Calculated properties

* surface reaction MoO₂Br₂_ads → MoO₂Br_ads + Br_ads on single-crystal Mo(111): non-spin-polarized r2SCAN+rVV10//rev-vdW-DF2 in VASP (remark: the same calculation in rev-vdW-DF2 missed its lab check; these minima needn't be the lowest) forward barrier from the local minimum just before the transition state 0.079 eV, reverse barrier from the local minimum just after the transition state 0.004 eV
* fourth transition state in the aqueous cleavage of the Si-O bond of SiF3-OSi(OSiH3)3 (a cluster model of SiO2) by HF, 3 further explicit waters, etchant at 1 mol/L, associative path; at this point: Si-O breaks and H transfer: B3LYP-D4/C-PCM Si-O distance (bond to the leaving group) 3.054 Å, magnitude of the imaginary frequency 49 cm-1
* vacant oxygen site near the boundary between (112̄0)-oriented ZnO and its amorphous Al₂O₃ overlayer, 0.5 Å into the amorphous Al2O3 from interface 1, total charge +2, reaction: H in the O vacancy + H on a nearby anion → the vacancy + H2: HISS + transition-state theory with a kT/h prefactor (remark: one path at one site in one model; not checked against measurements) log10 of the zero-point-corrected forward rate per second (at 125 °C) 3.4, log10 of the zero-point-corrected forward rate per second (at 400 °C) 7.5
* rutile titanium dioxide, substitutional Ag on the Ti site (AgTi), with the pure elements as reservoirs: rev-vdW-DF2 with HSE06 band edges (remark: not checked against measurements) formation energy with Fermi level in mid gap 9.91 eV, most stable charge with Fermi level in mid gap -2 e
* gas-phase reaction CH3CH(CH3)NCHCHNC(CH2)CH3 → CH3CHNCHCHNC(CH2)CH3 + CH3: ωB97M(2)//PBE0-D3(BJ) reaction enthalpy at 298 K 306.4 kJ/mol
* cubic BAs (space group F-43m), vacancy of As next to interstitial H, in its lowest form at each charge: hybrid DFT (HSE06) (remark: not checked against measurements) relaxation volume (charge +1, Fermi level at the valence band top) 3.6 Å³, relaxation volume (charge +1, Fermi level at the conduction band bottom) 2.5 Å³, slope of the formation energy with tensile biaxial strain in the (001) plane (charge +1, Fermi level at the valence band top) -49 meV/%, slope of the formation energy with tensile strain under uniaxial stress along [110] (charge +1, Fermi level at the valence band top, minimum over orientations) -37 meV/%, slope of the formation energy with tensile strain under uniaxial stress along [110] (charge +1, Fermi level at the valence band top, maximum over orientations) -11 meV/%
* CH₂NH(ads) on Al₃Ti(110) with Al termination: optB88-vdW//rev-vdW-DF2 (remark: the same calculation in rev-vdW-DF2 missed its lab check on binding energies) harmonic free energy of adsorption at 10 Pa (200 °C) -0.30 eV, harmonic free energy of adsorption at 10 Pa (300 °C) -0.03 eV, harmonic free energy of adsorption at 10 Pa (400 °C) 0.24 eV
* N₂(ads) on Al₃Ta(110) with Al termination: rev-vdW-DF2 shortest bond from adsorbate N to surface Al 1.98 Å, shortest bond from adsorbate N to surface Ta 2.23 Å, N-N bond length within the adsorbate 1.46 Å
* gaseous Ga(EtCp)Me⁺, singlet, cation of: (ethylcyclopentadienyl)(methyl)gallium: ωB97X-D3(BJ) zero-point energy 4.861 eV
* O impurity at the coincidence-matched Rh(111)/bilayer-graphene heterointerface, one solute atom per 0.81 nm², matched at 13:16 surface cells, rotated by 13.9°, graphene strained by -1.6% and -1.6%: r2SCAN+rVV10 (remark: not checked against measurements; an idealized interface, with no sites tried inside the graphene; the host has moments that may be an artifact) free-surface segregation energy from an interstitial site in bulk Rh (negative if bound) (solute on the Rh fracture surface) -3.33 eV
* rutile TiO2 with 1 Y for Ti and 1 P for Ti in 8 formula units, lowest arrangement found, stress-free, space group P1, the ideal rutile cell's axes a ≤ b, single domain at 0 K and fixed strain: DFT-PBEsol (remark: the same calculation in r2SCAN+rVV10 missed its lab check; the cell is polar, so this may be a frozen ferroelectric's response; undoped rutile TiO2 comes out much too soft) lowest principal static permittivity 39.7, middle principal static permittivity 45.9, highest principal static permittivity 55.0
* gas-phase dissociative ionization e⁻ + GaCl(NMe3) → Ga(NMe3)⁺ + Cl + 2 e⁻: ωB97M-V//ωB97X-D3(BJ) (remark: not checked against measurements) thermochemical threshold energy at 0 K 9.54 eV
* reaction of SnCl₄ with CH₃OH to form Sn(CH₃O)Cl₃ and HCl in the gas phase: PBE0-D3(BJ)//ωB97X-D3(BJ) reaction enthalpy at 298 K 54.7 kJ/mol
* an adlayer of CH3C on Ru/Si-terminated CsCl-type RuSi(110), 0.97 nm² cell: RPBE//rev-vdW-DF2 (remark: not checked against measurements; a forced packing, past saturation) mean formation energy per adsorbate (11.3 per nm², against CH4(g) and H2(g)) 3.75 eV, mean formation energy per adsorbate (12.3 per nm², against CH4(g) and H2(g)) 4.08 eV
* O vacancy near the interface of amorphous Al₂O₃ on bixbyite In₂O₃(001), 7.2 Å into the bixbyite In2O3 from interface 2, total charge 0, reaction: the O vacancy + H2 → 2 H on its cations: r2SCAN+rVV10 (remark: one path at one site in one model; an end point may not be fully relaxed; not checked against measurements) energy of the transition state relative to the neutral site alone and H2 in the gas 1.56 eV, energy of the final state relative to the neutral site alone and H2 in the gas 0.29 eV
* the reaction CH3C(CH2)O* → CH3C(CH)O* + H* on Ru(0001): rev-vdW-DF2 (remark: this method missed its lab check) activation barrier from the adsorbed reactant 0.30 eV